DFT results

* monoclinic Hf1 O8 Pb1 Sr4 [P2/m, No. 10], shear strain of +4.5% between the [001] and [010] directions: DFT-PBEsol (remark: without LO-TO splitting) highest optical phonon frequency at Γ 618 cm^-1
* orthorhombic Br1 I2 La1 [Cmcm, No. 63], +3% equibiaxial strain in (010), other strain components zero: B3PW91 calculated band gap 3.9 eV
* orthorhombic Au3 Nb1 Se2 Te2 [Cmm2, No. 35]: DFT-r2SCAN D_calc 7.764 g/cm³, mean NN distance 2.584 Å, unit cell dimension a 8.546 Å, lattice parameter b 8.916 Å, cell parameter along the c axis 6.158 Å, average Au-site bond length (4 nearest neighbors) 2.658 Å
* monoclinic ordered CuGaSe1.5S0.5 [C2, No. 5], under 2 GPa: r2SCAN+rVV10 calculated band gap 0.9 eV; vs experiment: CuGaSe1.5S0.5 (alloy, I-42d) at ambient pressure: optical gap = 1.67 eV (absorption)
* Ta4WMoAg2 [Amm2]: DFT-HSE06 calculated band gap 0.0 eV
* Be4Br6ICl [P1]: r2SCAN+D3(BJ) (remark: doubtful) orientationally averaged effective hole mass (harmonic average) 1.802 m₀
* KSe [Immm]: r2SCANh calculated minimum vertical band gap 2.229 eV
* CdZn4Te5 [P3m1]: r2SCAN+rVV10 electron band mass 0.12 m₀
* trigonal O6 P1 Pb1 Pt1 [P312, No. 149], cell parameters taken from PtPbAsO6: DFT-r2SCAN (remark: without LO-TO splitting) highest optical phonon frequency at Γ 706 cm^-1
* orthorhombic Cd1 Cu2 Pb1 S2 Se2 [Fmm2, No. 42], cell parameters taken from Cu2CdVS2Se2: SevenNet-l3i5 (machine-learned potential) (remark: without LO-TO splitting) highest optical phonon frequency at Γ 330 cm^-1
* tetragonal Fe3 Sc1 Ta1 Ti1 [I4/mmm, No. 139]: DFT-PBEsol ΔEf -0.3 eV/atom
* Co3Pt6Cu2Ni [C2/m]: DFT-HSE06 calculated band gap 0.0 eV